DFT results

compound	system	functional	fraction of the mode's kinetic energy on one C atom 1.68 Å from the defect C (larger fraction of 2 such atoms)	E_kin(atom)/E_kin(mode) for one C at 1.72 Å from the defect C	fraction of the mode's kinetic energy on a C atom 1.68 Å from the defect C (smaller fraction of 2 such atoms)	mode kinetic energy fraction on the defect C	E_kin(atom)/E_kin(mode) for one C at 1.67 Å from the defect C	fractional contribution to the mode kinetic energy from a C neighbour 1.84 Å away from the P of the defect
4H-silicon carbide	defect pair of a carbon antisite on the silicon site and phosphorus at the silicon position, 4H polytype, charge +1, C1 symmetry, local vibrational mode: the 6th highest of 7, mostly of atoms other than the defect's C and P, in a phonon gap	r²SCAN	0.35	0.10	0.08	0.08	0.06	0.06